First-principles data

formula  symmetry  system  theory  isomeric shift of ruthenium referred to Ru metal [mm/s]  electric quadrupole interaction parameter eQV_zz for ruthenium [mm/s]  electric field gradient Vzz at Ru [×10²¹ V/m²]  EFG asymmetry (Ru)
CaRuIrGa2  P4/nmm  99Ru Mössbauer spectrum  DFT-r2SCAN  -0.33  0.06  0.81  0.00